r2SCAN gives YAlC (Cmcm) an energy of formation of -0.3 eV per atom. r2SCAN+U predicts that AgMnF₃ (silver manganese fluoride) (Pm3̄m) has an energy of formation of -2.2 eV per atom. r2SCAN predicts that ditungsten trinitride (W₂N₃) (P4̄m2) has an energy of formation of -0.3 eV per atom. r2SCAN+rVV10 gives V₂SBrCl (P3̄m1) an energy of formation of -1.4 eV per atom. PBE gives SmTc2 (P63/mmc) an energy of formation of 0.0 eV per atom. r2SCAN+U predicts that potassium metatitanate (K₂TiO₃) (Cmc2₁) (spin polarization neglected) has an energy of formation of -2.6 eV per atom. When K2TiO3 (Cmcm) is measured, the formation enthalpy is -1610 kJ/mol. r2SCAN predicts that LuMgScSe₄ (lutetium magnesium scandium selenide) (Imma) has an energy of formation of -1.9 eV per atom. r2SCAN predicts that Be14C5N3 (R-3m) has an energy of formation of -0.5 eV per atom. r2SCAN gives KLi(OCN)₂ (C2/m) an energy of formation of -1.0 eV per atom. r2SCAN predicts that CsTaTe₃ (cesium tantalum telluride) (P6₃/mmc) has an energy of formation of -0.8 eV per atom. r2SCAN gives Sr₁₃Cu₂S₅ (strontium copper sulfide) (P3m1) an energy of formation of -1.2 eV per atom. r2SCAN+rVV10 predicts that Bi₃O₃(OH)S (Cmc2₁) has an energy of formation of -1.2 eV per atom. PBE0 predicts that tribarium tungstate (Ba₃WO₆) (C2/m) has an energy of formation of -2.7 eV per atom. r2SCAN predicts that the Mg-Ni-Ga compound Mg₂Ni₃Ga (P6₃/mmc) has an energy of formation of -0.3 eV per atom. r2SCAN gives Zr₂TlN MAX phase an energy of formation of -1.1 eV per atom. r2SCAN+U+rVV10 predicts that WICl₂ (Cmcm) has an energy of formation of -0.8 eV per atom. r2SCAN+U+rVV10 gives dicalcium ferrite (Ca₂Fe₂O₅) (Pmc2₁) an energy of formation of -2.4 eV per atom. In experiments on Ca2Fe2O5 (Pnma), the formation enthalpy is -2.453 eV/atom (298 K). r2SCAN+U gives iron sesquioxide (Fe₂O₃) (P1) an energy of formation of -1.6 eV per atom. Experiment gives Fe2O3 (haematite, R-3c) a formation enthalpy of -824.2 kJ/mol, or -1.708 eV/atom (298.15 K). r2SCAN predicts that the La-Ru-Sn compound La₃RuSn₆ (Cmcm) has an energy of formation of -0.7 eV per atom. r2SCAN predicts that HfIrGe (hafnium iridium germanide) (P31m) has an energy of formation of -0.9 eV per atom. PBE predicts that Sr₂AuBrF₂ (P4mm) has an energy of formation of -2.6 eV per atom. r2SCAN gives SrPbCu2O4 (Imm2) an energy of formation of -1.4 eV per atom. r2SCAN gives Li₃Ga₂AlO₆ (lithium gallium aluminum oxide) (C2/m) an energy of formation of -2.4 eV per atom. r2SCAN+rVV10 predicts that MgMn₂P₂ (magnesium manganese phosphide) (P4̄m2) has an energy of formation of -0.6 eV per atom. PBE gives MgOH3F3 (R3c) an energy of formation of -2.1 eV per atom. r2SCAN predicts that Y₄In₂O (yttrium indium oxide) (I4/mmm) has an energy of formation of -1.3 eV per atom. r2SCAN gives potassium lithium molybdate (KLiMoO₄) (P6₃) an energy of formation of -2.3 eV per atom. HSE06 gives caesium tetrafluorobromate (CsBrF₄) (I4/mcm) an energy of formation of -1.6 eV per atom. r2SCAN predicts that Li₆BBiN₂ (P1) has an energy of formation of -0.8 eV per atom. r2SCAN+U predicts that ZnVSiO₄ (Cmcm) has an energy of formation of -2.4 eV per atom. r2SCAN+rVV10 gives RuMoBr6 (P42/m) an energy of formation of -0.6 eV per atom. r2SCAN gives BaSr2Cl6 (I4/mmm) an energy of formation of -2.9 eV per atom.